DFT results

interstitial C near the interface of nitrided SiO₂ on 4H-SiC(11-20), 0.9 Å into amorphous SiO₂ from interface 2, bonded to 1 N at charge +2 and to 1 H + 1 O + 2 Si at charge -2
functional: HSE06 hybrid DFT
remark: one site in one model; this method missed its lab check
E_opt(+1 → 0) above EV of 4H-SiC: 0.94 eV
E_relax after vertical transition (+1 → 0): 0.79 eV
E_opt(0 → +1) above EV of 4H-SiC: -0.17 eV
E_relax after vertical transition (0 → +1): 0.32 eV
mass-weighted atomic displacement on charge capture or emission, ΔQ (+1/0): 1.3 amu^½ Å